At the r2SCANh, of the electrons alone, at long wavelengths level, K2Mo3O10 [C2/c, #15] shows a birefringence of 0.080 and a refractive index n of 1.744. At the HSE06, on the structure from r2SCAN+U, of the electrons alone, at long wavelengths level, AlVO3 [R-3, #148] shows a birefringence of 0.131 and a refractive index n of 2.067. According to r2SCANh, of the electrons alone, at long wavelengths, ScB3O6 [C2] has a birefringence of 0.104 and a refractive index n of 1.634. At the r2SCAN, of the electrons alone, at long wavelengths level, orthorhombic LaLuO3 shows a birefringence of 0.054 and a refractive index n of 2.085. At the r2SCAN, of the electrons alone, at long wavelengths level, Ca6TiO8 [Fm-3m, #225] shows a birefringence of 0.000 and a refractive index n of 1.892. At the HSE06, of the electrons alone, at long wavelengths level, SnO(SO4) [Pnma, #62] shows a birefringence of 0.064 and a refractive index n of 1.666. At the r2SCAN, of the electrons alone, at long wavelengths level, Ga4GeSb2Se [I-42m, #121] shows a birefringence of 0.049 and a refractive index n of 3.847. At the r2SCAN, of the electrons alone, at long wavelengths level, Sn3WO6 [C2/c, #15] shows a birefringence of 0.150 and a refractive index n of 2.306. According to r2SCAN, of the electrons alone, at long wavelengths, Zr2Se3S3 [Pm, #6] has a birefringence of 0.820 and a refractive index n of 2.926. According to r2SCAN, of the electrons alone, at long wavelengths, Cd5OS4 [I-4] has a birefringence of 0.005 and a refractive index n of 2.389. According to r2SCAN+U, of the electrons alone, at long wavelengths, Ba2TiSi2O8 [P4bm, #100] has a birefringence of 0.023 and a refractive index n of 1.774. In the lab, Ba2TiSi2O8 (P4bm) shows a size of the birefringence of 0.01 (fresnoite, single crystal, at 589 nm, synthetic) and a refractive index of 1.775 (fresnoite). According to HSE06, of the electrons alone, at long wavelengths, BaTeO3 [P2_1/m, #11] has a birefringence of 0.139 and a refractive index n of 1.857. According to r2SCAN, of the electrons alone, at long wavelengths, Zr3GeO8 [I-42m, #121] has a birefringence of 0.086 and a refractive index n of 2.189. At the r2SCAN, of the electrons alone, at long wavelengths level, SiSe [Cmc2_1, #36] shows a birefringence of 0.602 and a refractive index n of 2.756. According to r2SCANh, of the electrons alone, at long wavelengths, chalcopyrite AgAlSe2 [I-42d, #122] has a birefringence of 0.062 and a refractive index n of 2.399. Experimentally, it has a refractive index of 2.47 (chalcopyrite). At the r2SCAN, of the electrons alone, at long wavelengths level, K4SnSe4 [Pnma] shows a birefringence of 0.016 and a refractive index n of 1.947. At the r2SCAN, of the electrons alone, at long wavelengths level, GaSiTe [R-3m, #166] shows a birefringence of 0.412 and a refractive index n of 3.041. According to r2SCANh, of the electrons alone, at long wavelengths, Li2CaSiO4 [I-42m] has a birefringence of 0.021 and a refractive index n of 1.681. According to r2SCAN, of the electrons alone, at long wavelengths, Ag2CdGeSe4 [Pc] has a birefringence of 0.025 and a refractive index n of 2.818. At the r2SCANh, of the electrons alone, at long wavelengths level, BeGa2Te4 [I-4, #82] shows a birefringence of 0.001 and a refractive index n of 2.884. According to HSE06, on the structure from r2SCAN+U, of the electrons alone, at long wavelengths, TlCr(SO4)2 [C2/m, #12] has a birefringence of 0.048 and a refractive index n of 1.713. According to r2SCAN0, of the electrons alone, at long wavelengths, monoclinic Y2MoO6 has a birefringence of 0.066 and a refractive index n of 1.979. According to HSE06, on the structure from r2SCAN, of the electrons alone, at long wavelengths, Mn2InMo3Se8 [R-3m] has a birefringence of 0.001 and a refractive index n of 2.899. At the HSE06, on the structure from r2SCAN+U, of the electrons alone, at long wavelengths level, Mg8Mn3O11 [R-3m, #166] shows a birefringence of 0.017 and a refractive index n of 1.838. At the r2SCANh, of the electrons alone, at long wavelengths level, CaAl2O4 [P21/c] shows a birefringence of 0.025 and a refractive index n of 1.655. Experiment gives it a size of the birefringence of 0.02 (single crystal, at 589 nm) and a refractive index of 1.643 (at 589 nm). At the r2SCANh, of the electrons alone, at long wavelengths level, PbZrO4 [I4_1/a, #88] shows a birefringence of 0.187 and a refractive index n of 2.344. At the r2SCANh, of the electrons alone, at long wavelengths level, InAl2Sb3 [Cc, #9] shows a birefringence of 0.019 and a refractive index n of 3.272. According to r2SCAN, of the electrons alone, at long wavelengths, Na3ErI6 [C2, #5] has a birefringence of 0.035 and a refractive index n of 1.869. At the r2SCAN, of the electrons alone, at long wavelengths level, Ca3Al2Si3O12 [Ia-3d] shows a birefringence of 0.000 and a refractive index n of 1.747. Experimentally, Ca3Al2Si3O12 (Ia-3d) has a refractive index of 1.733 (garnet, at 589 nm, synthetic, anhydrous). At the r2SCAN, of the electrons alone, at long wavelengths level, Sr5Cr2N7 [P-1, #2] shows a birefringence of 0.161 and a refractive index n of 2.387. At the r2SCAN, of the electrons alone, at long wavelengths level, RbCu3O2 [P-3m1, #164] shows a birefringence of 0.660 and a refractive index n of 2.133. At the r2SCAN, of the electrons alone, at long wavelengths level, Na2Zr(OH)6 [R-3] shows a birefringence of 0.023 and a refractive index n of 1.628.